1. Ru substituting for Cu at the Σ5 (310)[001] symmetric tilt grain boundary in fcc Cu, one Ru atom per 0.20 nm² of boundary, pulled along its normal at 0 K with the lateral lattice held, 40-site bicrystal 3.6 Å across at its narrowest with boundaries 12 Å apart: RPBE (remark: not checked against measurements) change in peak tensile stress relative to the pristine grain boundary 10.3 %